| formula | symmetry | case | theory | remark | result |
|---|---|---|---|---|---|
| MoCrIr2 | I4/mmm | - | r2SCAN+SOC | - | Mo orbital magnetic moment (spin quantization axis along c) 0.002 μB |
| ABW-type RbAlSiO4 | - | at 300 K | DFT-r2SCAN | - | κL 1.8 W/(m·K); monoisotopic lattice thermal conductivity 1.8 W/(m·K); κ_lat (grain size 100 nm) 1.7 W/(m·K); lattice thermal diffusivity αL 1.0 mm²/s; heat-capacity-weighted phonon–phonon linewidth in per cent of frequency 3.4 |
| La2IrAu | P21/m | Mössbauer signal from 193Ir nuclei | DFT-r2SCAN | - | iridium quadrupole splitting Δ -4.21 mm/s; principal component of the electric field gradient at the iridium site -27.3 ×10²¹ V/m²; EFG asymmetry parameter η at the Ir site 0.03 |
| C16H12CoN2O6 | P21/c | - | r2SCAN+rVV10 shifted to the HSE06 gap | - | energy at which direct absorption first reaches 10 per micrometre 5.43 eV |
| FeNi2ZnN | P4/mmm | - | r2SCAN+SOC | - | Fe orbital magnetic moment (spin quantization axis along c) 0.066 μB; orbital contribution to the Fe magnetic moment with spins oriented along the a axis 0.020 μB |
| Au3SbTe | R3m | - | r2SCAN+rVV10 | - | principal component of the electric field gradient at the gold site -41.3 ×10²¹ V/m²; EFG asymmetry parameter η at the Au site 0.00; magnitude of CQ(Au) 547 MHz; frequency of the uppermost Au NQR line 273 MHz |
| amorphous FeSiB alloy (atomic ratio Fe:Si:B = 81:6:13) | - | - | DFT-r2SCAN | a learned potential made the glass | tensile modulus 144.501 GPa |
| Hf5Mn4Rh | P4/mmm | - | r2SCAN+SOC | - | magnetocrystalline anisotropy K -1.43 MJ/m³; magnetic anisotropy energy (MAE) -0.74 meV per magnetic atom |
| Co2ZrIn | Fm-3m | - | r2SCAN+SOC | - | magnetocrystalline anisotropy K -0.56 MJ/m³; magnetic anisotropy energy (MAE) -0.11 meV per magnetic atom |
| Ba8NiIn2 | C2/m | - | DFT-r2SCAN | - | net spin moment 0.00 μB per atom |
| palmierite-type barium orthophosphate | - | interstitial lithium | r2SCAN with HSE06 band edges | further charges may be stable | N_unpaired (q = +1) 0.00; N_unpaired (q = 0) 1 |
| orthorhombic aluminum molybdate | - | niobium dopant on a molybdenum site, site 8d at 0.15 0.1 0.38, in the growth that favours it most | r2SCAN with HSE06 band edges | - | defect formation energy at the valence band maximum (q = 0) 2.41 eV; defect formation energy at the valence band maximum (q = -1) 4.28 eV |